DFT results

compound & space group & case & method & result \\
\hline
HgBeF4 & Ama2 & - & DFT-HSE06 & calculated smallest direct band-gap energy Eg,dir 4.72 eV; calculated electronic band gap Eg with SOC included 4.48 eV \\
Ca2SrBa2Si2N6 & C2/c & - & DFT-HSE06 & calculated Eg 2.66 eV \\
Ni3Nd3Sb4 & I-43d & - & DFT-r2SCAN & enthalpy of formation -0.88 eV/atom \\
rubidium ditungstate & P-1 & - & DFT-r2SCAN & net magnetization 0.00 Bohr magnetons per atom \\
Mo4TaC5 & P6_3/mmc & - & DFT-PBEsol & volume per atom 10.3 Å3/atom \\
Ru4Ti3Ge & Im-3m & - & DFT-r2SCAN & enthalpy of formation -0.79 eV/atom \\
Rb2SnBr4 & Cmmm & - & r2SCAN+rVV10 & G 6 GPa; modulus of elasticity in tension 15 GPa \\
IrLa2O6 & P2_1/c & - & DFT-r2SCAN & G 38 GPa; modulus of elasticity in tension 99 GPa \\
Mo15As11 & Cm & - & DFT-r2SCAN & enthalpy of formation -0.22 eV/atom \\
TaTi3LaN5(103) & Pmmn & - & DFT-r2SCAN & γ_surf 1.21 J m-2 \\
AlLi3As2 & Cmce & - & DFT-r2SCAN & volume per atom 17.9 Å3/atom \\
OsAsP(001) & Pmn2_1 & - & DFT-r2SCAN & γ_surf 1.82 J m-2 \\
La2Os3Rh & P63/mmc & - & DFT (LDA) & enthalpy of formation -0.18 eV/atom \\
Sn2Ca5As6 & P2/m & - & DFT-r2SCAN & calculated Eg 0.18 eV \\
monoclinic strontium acetylide & - & - & DFT-HSE06 & calculated smallest direct band-gap energy Eg,dir 3.75 eV; calculated electronic band gap Eg with SOC included 3.41 eV \\
GaAlAs2O8 & P-31m & (10-11) surface & HSE06, as a correction to r2SCAN+rVV10 & ionisation energy calculated with HSE06 9.56 eV \\